DFT results

Formula	Symmetry	System	Method	Remark	Result
Sc₃Se₂S₂	C2/m	+1% [010] uniaxial strain	r2SCAN	-	DOS near EF (about ±0.2 eV) 0.435 states/eV per atom; strain energy per atom 0.675 meV per atom; σ_uniaxial (tensile > 0) 1.021 GPa
Sc5PdAl4	P4/mmm	on the lattice of Sc5PdGa4	PBEsol	doubtful	DOS near EF (about ±0.2 eV) 0.395 states/eV per atom
Nb₅Ta	P6̄2m	at the lattice parameters of Hf₅Ta	LDA (VWN)	-	DOS near EF (about ±0.2 eV) 1.840 states/eV per atom
CoPtNi₄	C2/m	-	OFR2	-	DOS near EF (about ±0.2 eV) 1.093 states/eV per atom; near-EF spin polarization -70.63 %; max. atomic spin moment ms 1.824 Bohr magnetons